orthorhombic GeO in Imm2, No. 44, sheet, number of layers: 2 by DFT-HSE06 -> conduction band minimum below the vacuum level 2.84 eV
monoclinic RhS3Sb in P21/m, No. 11, sheet, 1 ML by rVV10 -> conduction band minimum below the vacuum level 4.99 eV
Mg2Pb3S3Se2 in R-3m, (11-20) surface, 8.0 Å film by DFT-HSE06 -> conduction band minimum below the vacuum level 2.97 eV
tetragonal BaFe2O6Sr2(101) surface in I4/mmm, No. 139, t_film = 7.6 Å by DFT-r2SCAN (remark: not the ground state) -> conduction band minimum below the vacuum level 3.01 eV
monoclinic AlGaS2Se(010) surface in Cm, No. 8, t_film = 7.5 Å by DFT-r2SCAN -> conduction band minimum below the vacuum level 3.79 eV
CuO4S, sheet by DFT-r2SCAN -> conduction band minimum below the vacuum level 6.53 eV
orthorhombic Ag2HgI2S(100) surface in Cmc21, No. 36, t_film = 13.6 Å by DFT-r2SCAN -> conduction band minimum below the vacuum level 4.26 eV
rhombohedral Pb5S3Te2(010) surface in R-3m, No. 166, t_film = 6.5 Å by DFT-r2SCAN -> conduction band minimum below the vacuum level 4.31 eV
Li2PdBr6 in P-31m, sheet, 3 layers by r2SCAN+D3(BJ) -> conduction band minimum below the vacuum level 5.96 eV
tetragonal Cu2MgS4Si(100) surface in I-42m, No. 121, t_film = 13.4 Å by MS1 -> conduction band minimum below the vacuum level 4.29 eV
orthorhombic F3Li2Rb(100) surface in Immm, No. 71, t_film = 3.8 Å by DFT-PBEsol -> conduction band minimum below the vacuum level 1.08 eV
Cu2HfS2Se in C2/m, (001) surface, 13.3 Å film by DFT-PBEsol -> conduction band minimum below the vacuum level 4.02 eV
rhombohedral CaO6S2 in R3, No. 146, sheet, number of layers: 2 by HSE06+D3 -> conduction band minimum below the vacuum level 1.92 eV
Pt2SSe3, sheet by DFT (LDA) (remark: doubtful) -> conduction band minimum below the vacuum level 4.81 eV
tetragonal AsCuOTh(100) surface in P4/nmm, No. 129, t_film = 3.9 Å by N12-SX (remark: doubtful: this k-mesh is coarse for a metal) -> conduction band minimum below the vacuum level 3.29 eV
MgCdZn3Te5, (010) film, about 9 Å thick (on the ordered crystal's own axes), with S for the outermost Te by HISS -> conduction band minimum below the vacuum level 3.48 eV
tetragonal CrGeO4(110) surface in I41md, No. 109, t_film = 8.8 Å by DFT-HSE06 (remark: doubtful) -> conduction band minimum below the vacuum level 7.97 eV
monoclinic AcCFN2(010) surface in P21/m, No. 11, t_film = 8.2 Å by r2SCAN+SOC -> conduction band minimum below the vacuum level 0.90 eV
triclinic AgBaF5(100) surface in P-1, No. 2, t_film = 8.3 Å by AM05 -> conduction band minimum below the vacuum level 5.58 eV
Na4OI2 in I4/mmm, (100) surface, 6.9 Å film by DFT-PBEsol -> conduction band minimum below the vacuum level 2.40 eV
TlCuBiCl6 in C2, (100) surface, 10.4 Å film by GAM -> conduction band minimum below the vacuum level 6.50 eV
Lu2Te3 in Fddd, (001) surface, 12.6 Å film by DFT-PBEsol -> conduction band minimum below the vacuum level 4.04 eV
tetragonal Te4Zr5(001) surface in I4/m, No. 87, t_film = 3.8 Å by r2SCAN+SOC -> conduction band minimum below the vacuum level 3.58 eV
monoclinic O5TiW(010) surface in Cm, No. 8, t_film = 5.7 Å by HISS -> conduction band minimum below the vacuum level 4.95 eV